{"formula": "amorphous InGaZnO4 cooled from the melt at 3 K/ps", "case": "O atom (bonded to 1 Ga and 2 Zn; 2.41 Å from the defect) at an O vacancy holding one H (charge -1; as H on metal; the missing O was bonded to 2 In and 1 Ga; nearest metals Ga at 1.5 Å, In at 1.8 Å, In at 2.3 Å, Zn at 3.1 Å and Zn at 3.2 Å)", "xc": "HSE06 on r2SCAN geometries", "remark": "such values missed their lab check; a learned potential made the glass; it may ionize in a larger cell; metals trap two of the electrons, and in HSE06 such forms are almost never as stable as charge +1", "¹⁷O quadrupole coupling C_Q (eQV_zz/h) [MHz]": 5.08}